Calculated properties

| Compound | Symmetry | System | Theory | Result |
|---|---|---|---|---|
| Nb$_{6}$Pd$_{16}$Al$_{7}$ intermetallic | Fm$\bar{3}$m | - | DFT-LDA | mean atomic volume 14.8 A^3/atom |
| CdCu$_{2}$GeO$_{4}$ (12$\bar{1}$) surface | P2/c | - | r2SCAN meta-GGA | γ$_{surf}$ 0.76 J/m^2 |
| Mg$_{21}$O$_{20}$ (magnesium oxide) | Pmmm | - | r2SCAN meta-GGA | magnetization M 0.00 μB per atom |
| AlBeZn$_{3}$AsS$_{4}$ | P2$_{1}$ | $\mathrm{P_{S}}$ center | the study of a defect (r2SCAN, against HSE06's band edges, with one trapped carrier's self-interaction removed) | formation energy of the defect with the Fermi level at mid-gap, under growth conditions that favour it 0.39 eV |
| ZrZnAsN | Pmmn | - | HSE06 hybrid DFT | computed bandgap energy 0.72 eV |
| TaMnSb | F-43m | (110) surface | r2SCAN meta-GGA | γ$_{surf}$ 1.62 J/m^2 |
| In4GaAs5 | I-4 | - | r2SCAN+rVV10 | formation enthalpy -0.37 eV per atom |
| NaCsGeSi$_{5}$As$_{6}$ (001) surface | P2$_{1}$/m | - | r2SCAN meta-GGA | ionisation energy 3.06 eV |
| Zr$_{5}$Pb$_{3}$O (zirconium lead oxide) | P6$_{3}$/mcm | (10$\bar{1}$2) face | DFT (PBEsol) | E$_{vac}$ − E$_{F}$ 3.94 eV |
| RbCuAu$_{4}$ intermetallic | P$\bar{6}$m2 | - | r2SCAN meta-GGA | incompressibility 79 GPa |
| Ce$_{3}$P$_{4}$O$_{16}$ | P3$_{2}$21 | - | r2SCAN meta-GGA | mass per unit volume 3.62 g/cc; signed distance to the hull of all other phases (positive above) 38 meV per atom; cohesive energy per atom 5.98 eV per atom |
| Li$_{3}$Zn$_{3}$GaAs$_{4}$ (lithium zinc gallium arsenide) | P$\bar{4}$3m | - | r2SCAN meta-GGA | mean atomic volume 18.2 A^3/atom |
| Ca$_{2}$CuMoO$_{6}$ (calcium copper molybdenum oxide) | P2$_{1}$/c | - | r2SCAN+U | computed minimum direct energy gap 0.81 eV |
| ScHfN$_{2}$ (scandium hafnium nitride) | I4$_{1}$/amd | (100) face | r2SCAN meta-GGA | γ$_{surf}$ 1.62 J/m^2 |
| ThAlY$_{3}$Ge$_{3}$O$_{14}$ | R$\bar{3}$m | - | r2SCAN meta-GGA | mass per unit volume 6.44 g/cc; signed distance to the hull of all other phases (positive above) 81 meV per atom; cohesive energy per atom 6.35 eV per atom |
| KLa3B24 | Im-3m | - | r2SCAN meta-GGA | mean atomic volume 10.3 A^3/atom |